Computed values

1. ordered Cd<sub>0.5</sub>Zn<sub>0.5</sub>GeP<sub>2</sub>(102) slab (I-4): r²SCAN+rVV10 surface formation energy 0.96 J/m²
2. Sc<sub>4</sub>Rh<sub>2</sub>In<sub>5</sub> (P2/m): r2SCAN volumetric mass density 6.87 g/cm³, energy relative to competing phases 24 meV atom⁻¹, crystal binding energy relative to isolated atoms 4.22 eV per atom, D(E<sub>F</sub>) 0.51 per eV per atom
3. MnRuBe4 (F-43m): r2SCAN enthalpy of formation -0.40 eV per atom
4. HfZnGe<sub>2</sub>(110) slab (P4/nmm): r2SCAN surface formation energy 1.19 J/m²
5. Ca<sub>3</sub>ZnGe<sub>2</sub> (Pnma): r²SCAN+rVV10 cell volume per atom 25.0 A^3/atom
6. BaSiO<sub>3</sub> (P-1): r2SCAN cell volume per atom 16.2 A^3/atom
7. Nd<sub>4</sub>GeSe<sub>3</sub> (I4/mmm): r²SCAN+rVV10 (remark: 4f levels left out) computed band gap 0.00 eV
8. La3ZnO6 (Cmc21): r2SCAN enthalpy of formation -3.02 eV per atom
9. Ga<sub>2</sub>GeO<sub>5</sub> (Cmcm): the study of doping limits (r²SCAN, against HSE06's band edges) E<sub>C</sub> − E<sub>F</sub> at the n-type doping limit 0.69 eV, Fermi-level limit for hole doping, measured upward from the top of the valence band 2.27 eV
10. Sc3PN (Cmcm), (023) surface: r²SCAN+rVV10 WF 3.39 eV
11. Zn2P2Se6 (C2/m): the RPA on parting layers (on PBEsol's orbitals, with r²SCAN+rVV10's spacing and relaxation) RPA exfoliation energy 15.4 meV Å⁻²
12. L10 FePd, face: (0 0 1): r2SCAN A({001})/A<sub>total</sub> from the Wulff construction 7 %
13. CsCuHfTe<sub>3</sub> (Cmcm): r²SCAN+rVV10 magnetic moment 0.00 μB/atom
14. Ag<sub>3</sub>Sn<sub>3</sub>Ge<sub>2</sub>P<sub>6</sub>(321) slab (I-43m): r2SCAN (remark: perhaps lowered by a distortion) surface formation energy 0.81 J/m²
15. AgMg<sub>2</sub>GaTe<sub>4</sub> (I-42m): HSEsol enthalpy of formation -0.68 eV per atom
16. RaSr(O<sub>2</sub>)<sub>2</sub> (C2/m): r²SCAN+rVV10 magnetic moment 0.00 μB/atom
17. ZnBeSi2N4 (Pc), face: (2 1 0): a search for surface states (r²SCAN) computed total in-gap energy width of surface states 2.76 eV, computed extent of occupied surface states into the band gap 0.97 eV, computed extension of empty surface states into the gap from the conduction band edge 1.79 eV
18. Bi<sub>25</sub>FeO<sub>39</sub> (P1): r²SCAN+U (remark: the magnetic order is undecided) largest atomic magnetic moment 3.76 μ_B, magnetisation μ<sub>0M</sub> 0.05 T, ferromagnetic stabilization energy relative to the lowest competing magnetic order 0.0 meV per magnetic atom
19. L10 CuAu (P4/mmm): r²SCAN+rVV10 volumetric mass density 15.12 g/cm³, energy relative to competing phases -9 meV atom⁻¹, crystal binding energy relative to isolated atoms 4.03 eV per atom, D(E<sub>F</sub>) 0.28 per eV per atom [experiment: CuAu (tetra-auricupride, P4/mmm): density 15.03 g/cm³]
20. Mg<sub>5</sub>Ta<sub>3</sub>N<sub>8</sub> (C2/m): r2SCAN volumetric mass density 7.78 g/cm³, energy relative to competing phases 32 meV atom⁻¹, crystal binding energy relative to isolated atoms 5.72 eV per atom, D(E<sub>F</sub>) 0.15 per eV per atom
21. VS<sub>4</sub>I (P-1): HSE06 computed band gap 0.00 eV
22. tetragonal Al8DyFe4 (I4/mmm): r2SCAN (remark: 4f moments left out) magnetic moment 0.54 μB/atom
23. hcp Hf: r2SCAN volumetric mass density 13.26 g/cm³, energy relative to competing phases 0 meV atom⁻¹, crystal binding energy relative to isolated atoms 6.36 eV per atom, D(E<sub>F</sub>) 0.62 per eV per atom [experiment: density 13.31 g/cm³ (hcp), cohesive energy 620.1 kJ/mol, or 6.427 eV per atom (enthalpy of atomisation at 298 K)]
24. NaV<sub>3</sub>O<sub>8</sub> (P2<sub>1</sub>/m): r2SCAN shear elastic modulus 36 GPa, elastic modulus (E) 88 GPa